Computed values

MACE-MPA-0 (machine-learned potential) run on FeIr3 (Pm-3m), substitutional In impurity at the Ir site, sublattice concentration 1/24 finished: substitution energy = 0.72 eV
r2SCAN+rVV10 run on Al7Rh2Ru5 (P2/m), substitutional Si impurity at the Al site (site 3 of 4), sublattice concentration 1/14 finished: substitution energy = -0.27 eV
HSE06 run on CdTe2Zn (P1), substitutional Li impurity at the Zn site (site 1 of 3), sublattice concentration 1/6 (remark: doubtful: it includes the strain energy of another functional's geometry) finished: substitution energy = 0.35 eV
r2SCAN-L run on C49 TiSi2 (Cmcm), Ag substituting for Si (12-fold site), 1 in 20 (remark: doubtful: it includes the strain energy of another functional's geometry) finished: substitution energy = 1.21 eV